Simulation summary

Compound	Symmetry	Method	Remark	Result
Sr3WO6 (strontium tungsten oxide)	P21/c	DFT-r2SCAN	-	density 6.11 g/cm³; formation energy with respect to competing phases 6 meV/atom; E_coh per atom 6.02 eV atom⁻¹
Pd6Ag3Te (palladium silver telluride)	P21/m	DFT-r2SCAN	-	density 11.02 g/cm³; formation energy with respect to competing phases 8 meV/atom; E_coh per atom 3.70 eV atom⁻¹; DOS(E_F) 0.40 per eV per atom
Pr-Co-Sn compound Pr3Co2Sn7	Cmmm	DFT-r2SCAN	4f moments left out	magnetic moment 0.00 μB per atom
Ca6SnO8 (calcium tin oxide)	Fm-3m	r²SCANh	-	theoretical band gap 4.76 eV